Simulation summary

monoclinic HfO2 (P21/c, No. 14), (Ti_Hf–Sc_Hf) defect complex, charge 0, spin 1/2, about C1 symmetry, nucleus: Hf with 7 O at 2.05 to 2.23 Å, 2.23 Å from the atom with the most spin / r²SCAN on HSE06 geometries (remark: a lower, rearranged state exists; the isotropic part lacks core polarization) / ¹⁷⁷Hf Fermi contact hyperfine interaction: -15.4 MHz / ¹⁷⁷Hf anisotropic hyperfine parameter b (A∥ = a + 2b): -0.51 MHz